intermetallic Zr2Ag3 (I4/mmm)
functional: DFT (PBEsol)
volume: 19.0 Å³ per atom

intermetallic BaSr4Ca8(110) surface (C2/m), 5.2 Å thick film
functional: r2SCAN+SOC
E_vac − E_F: 2.60 eV

modified-fluorite RuO2, niobium substitutional on ruthenium (Nb(Ru)), 1 out of 8
functional: hybrid DFT (HSE06)
D(E) averaged from about 0.4 eV below to about 0.4 eV above E_F: 0.298 states/eV per atom

YScCSe (P63mc)
functional: DFT (PBEsol)
remark: without LO-TO splitting
maximum zone-center phonon frequency (no LO-TO splitting): 543 cm⁻¹

Li2HgSiSe4(100) surface (I-42m), 5.7 Å thick film
functional: DFT (PBEsol)
E_vac − E_CBM: 3.95 eV

CdZn2STeSe (Cm)
functional: DFT (PBEsol)
ΔH_f: -0.57 eV per atom

Cd5OS4 (I-4m2), tellurium substitutional on sulfur (Te(S)) (site 2 of 2), 1 out of 12
functional: SOGGA
remark: doubtful: it includes the strain energy of another functional's geometry
substitutional energy: 0.84 eV

ZrNi2Si2 (zirconium nickel silicide) (I4/mmm), tungsten substitutional on zirconium (W(Zr)), 1 out of 5
functional: DFT (PBEsol)
D(E) averaged from about 0.4 eV below to about 0.4 eV above E_F: 0.571 states/eV per atom